DFT results

1. Cl-terminated Si(001)-(2×1) except at the reaction site, reaction Cl* + H* → HCl(g) (recombinative desorption) at the two atoms of one dimer (Si-Cl and Si-H), 2.36 nm² simulation cell: rev-vdW-DF2//r2SCAN+rVV10 (remark: not checked against measurements) ΔE_rxn (separated products) 2.78 eV, reaction energy to the adsorbed products, before desorption 2.21 eV, desorption energy of the gaseous product 0.57 eV
2. Nb (Im-3m), N trapped at a vacancy, vacancies in equilibrium, under 1 bar each of NH3 and H2, if no compound forms: PBEsol on rescaled r2SCAN geometries (remark: not checked against measurements) log₁₀ ceq (dissolved N atoms per host atom, T = 100 °C) -7.5, log₁₀ ceq (dissolved N atoms per host atom, T = 400 °C) -3.0
3. amorphous TiO2 surface with an OH density of 4.1 nm⁻², reaction Ru(PhEt)(Et-chd) → Ru(PhEt)* + Et-chd (Ru(PhEt)(Et-chd) = (1-ethyl-1,4-cyclohexadiene)(ethylbenzene)ruthenium), 10 Pa gas pressure, 1.46 nm² cell: transition-state theory on optB88-vdW//r2SCAN+rVV10 (remark: r2SCAN+rVV10 missed its lab check on sticking probabilities; a higher saddle may lie on the way; a lower path may exist; an upper limit; crowded by its periodic images; its electronic state is in doubt; may be too low, as electrons probably enter the slab's coarsely sampled conduction band; one patch of a glass that a learned potential made) log10 of the site-normalised net rate (s⁻¹) at 150 °C, parallel reactions not considered -7.8, log10 of the site-normalised net rate (s⁻¹) at 250 °C, parallel reactions not considered -3.1, log10 of the site-normalised net rate (s⁻¹) at 350 °C, parallel reactions not considered -1.7, log10 of the site-normalised net rate (s⁻¹) at 450 °C, parallel reactions not considered -1.0
4. monoclinic gallia, carbon-on-oxygen substitution, 3-fold Ga-coordinated O site, mean distance 1.91 Å, total magnetic moment 0 μB for q = +2 and 1 μB for q = +1, metastable configuration for q = +1: r2SCAN (remark: one charge is never the lowest (negative U); such barriers missed their lab check, and real ones can be far lower) classical electron capture barrier at charge +2 from the configuration coordinate diagram 0.00 eV, Marcus barrier for electron capture in charge state +2 0.00 eV
5. bixbyite indium sesquioxide, interstitial hydrogen atom complexed with a nitrogen-on-oxygen substitution, charge +1, spin 1/2, about C1 symmetry, nucleus: O with 4 In at 2.15 to 2.23 Å, 2.82 Å from the atom with the most spin: HSE06 (remark: this charge is never the stable one) Np↑ − Np↓ in the atom's PAW sphere 0.038 electrons
6. gaseous ReCl2: ωB97M(2)//PBE0-D3(BJ) energy of the quartet relative to the sextet 63.0 kJ/mol
7. amorphous phase of InGaZnO4 (270 K/ps quench), O atom (bonded to 3 Ga; 2.75 Å from the defect) at interstitial H (charge +1; as a hydroxyl; nearest metals Zn at 2.6 Å, In at 2.6 Å, In at 2.7 Å, Ga at 3.4 Å and Ga at 3.4 Å): r2SCAN (remark: such values missed their lab check; a learned potential made the glass) ¹⁷O NMR quadrupolar coupling parameter C_Q 4.13 MHz, EFG asymmetry parameter η 0.70
8. amorphous indium gallium zinc oxide with an atomic ratio of In:Ga:Zn = 2:1:2, O atom (bonded to 2 In and 2 Zn; 2.78 Å from the defect) at an O vacancy (charge 0; the missing O was bonded to 1 In and 3 Zn; nearest metals Zn at 1.5 Å, Zn at 1.6 Å, In at 2.0 Å, Zn at 3.1 Å and Ga at 3.6 Å): r2SCAN (remark: such values missed their lab check; a learned potential made the glass) ¹⁷O NMR quadrupolar coupling parameter C_Q -2.95 MHz, EFG asymmetry parameter η 0.43
9. rearranged form of bare monoclinic HfO2(001), recoil ejection of O from the surface, kick 25° from the outward normal at a random open azimuth to the O atom, which has 2 O-Hf bonds to the surface and is outermost, 1.06 nm² cell at 0 K, one trajectory after a recoil of 10.83 eV: r2SCAN molecular dynamics maximum restoring force F_max on O 6.14 eV/Å, outward z-displacement of O at max. force 0.80 Å, trajectory angle to the surface normal upon detachment of the oxygen 47 degrees, surface-parallel component of the O kinetic energy at escape 0.59 eV, substrate kinetic energy as the oxygen atom escapes from the surface 0.12 eV, maximum substrate atom displacement at the moment of O escape 0.19 Å
10. NiSi2 (Fm-3m), interstitial Ti: RPBE + defect scattering theory (remark: not checked against measurements; the real crystal may never be dilute in its defects) residual resistivity per atomic percent in the dilute limit 11.8 μΩ cm per at.%
11. rutile germanium oxide (P4_2/mnm, no. 136), cerium-on-germanium substitution: DD-RSH-CAM (remark: not checked against measurements) full width at half maximum of the emission band at 300 K for electron capture at charge +1 0.80 eV
12. fluorinated wurtzite ZnO (10-10) surface with an F coverage of 11.9 nm⁻², ligand transfer F* + SOCl2 → Cl* + SOFCl, which hands Cl to a top Zn atom (originally bonded to 4 F and 1 O), in-plane supercell area: 1.34 nm2: ωB97M-V//r2SCAN+rVV10 (remark: not checked against measurements; the product has a lower form; the surface is metastable, as it has a lower form) reaction energy ΔE = E(separated products) − E(separated reactants) 0.17 eV, product desorption energy 0.63 eV
13. second transition state in the aqueous cleavage of the Si-O bond of Si(OSiH3)2(OH)-OSiH3 (a cluster model of SiO2) by HO2⁻ (keeping its O-O bond), 3 further explicit waters, etchant at 1 mol/L, associative path; at this point: Si-O breaks: B3LYP-D4/C-PCM r(Si–O_leaving) 2.421 Å, imaginary frequency (absolute value) 155 cm^-1
14. Ruddlesden-Popper-type Ba3Hf2O7, cell and ions fully relaxed at 0 GPa, I4/mmm, Ruddlesden-Popper prototype axes ordered a ≤ b: PBEsol (remark: the same calculation in PBEsol on the r2SCAN+rVV10 structure missed its lab check) electronic contribution to the permittivity along a 4.52, relative permittivity at optical frequencies for E ∥ b 4.52, ε^∞_cc 4.58
15. reaction Ru(cyclo[CH2CHCHCHCHCH])* → Ru* + cyclo[CH2CHCHCHCHCH]* on Ru(0001) precovered with 9.8 O per nm², periodic surface cell of 1.02 square nanometres: harmonic transition-state theory on optB88-vdW//rev-vdW-DF2 (remark: the same calculation in rev-vdW-DF2 missed its lab check on clean surfaces' barriers; the layer rearranges into a higher form than its reference, and a lower one may exist; an adsorbed state may be short-lived; the barrier may be too high, as the path starts above the reactants' lowest state; DFT didn't follow the whole path) log10 of the reverse rate constant in s⁻¹ at 300 °C, per site at unit coverages -3.7
16. gaseous methoxytrimethylsilane (SiMe3(OMe)), C atom (bonded to 3 H and O), one molecule in free space: r2SCAN ΔSCF on r2SCAN+rVV10 geometries vacuum-referenced C 1s core-level binding energy calibrated against one experimental peak 292.14 eV, XPS chemical shift of C 1s vs. C bonded to 4 H in CH4(g) 1.30 eV, C 1s initial-state shift vs. C bound to 4 H in CH4(g) 1.73 eV, electronic relaxation part of the carbon 1s XPS shift, referenced to C attached to 4 H in CH4 vapour -0.43 eV